According to r²SCAN+rVV10, a wurtzite-type Zn0.67Mg0.33O(0001) capacitor with Al-terminated CoAl(001) electrodes at zero bias (8 cation planes thick, ordered alloy with zigzag chains of the rarer cation, CsCl-type CoAl strained to fit the film, single domain, at the interface that the polarization points away from) (remark: not checked against measurements; an interface reacted) has an areal density of contacts from the film's Mg to the electrode's Al of 8.6 per nm², a shortest length of contacts from the film's Mg to the electrode's Al of 3.01 Å and a mean length of contacts from the film's Mg to the electrode's Al of 3.08 Å.